First-principles data

* CuGaW2O8 in P2, -1% uniaxial strain along [100]: GGA-PBE (remark: doubtful: the differences between the cells may be largely numerical noise or rounding) electron band mass 1.61 m_0
* orthorhombic Ge3SiO8 in Cmmm, +1.5% biaxial strain in the (001) plane: HSE06@PBE theoretical minimum direct band gap 4.106 eV
* tetragonal RuNi in P4/mmm: SevenNet-0 (machine-learned potential) atomic volume 13 Å^3/atom
* hexagonal Co3Ti3Si2Ge in P-6, +2% biaxial strain in the (0001) plane, other dimensions held: GGA-PBE average distance from each atom to its closest neighbor 2.455 Å, minimum first-shell coordination distance d_min of Ti 2.592 Å, largest Ti–ligand distance in the first coordination shell 3.269 Å
* Mn2Co3Ni3 in P-4m2, -1% uniaxial strain along [001]: MACE-MPA-0 (machine-learned potential) atomic volume 11 Å^3/atom
* tetragonal Zr2PbBaO6 in P4/mmm: WC atomic volume 14 Å^3/atom
* tetragonal Sn2AgMg2 in I41/amd, +0.75% biaxial strain in the (100) plane: GGA-PBEsol lattice parameter c 21.12 Å, crystal density 5.617 g/cm3, average distance from each atom to its closest neighbor 2.817 Å, minimum first-shell coordination distance d_min of Ag 2.781 Å, largest Ag–ligand distance in the first coordination shell 2.868 Å, out-of-plane strain normal to (100) -0.543 %
* orthorhombic TaNb2VSe8 in Cmmm: GGA-PBEsol average DOS within approximately ±0.4 eV of the Fermi level 0.639 states/eV per atom, spin polarization near the Fermi level 14.10 %, maximum site-projected spin moment 1.247 μ_B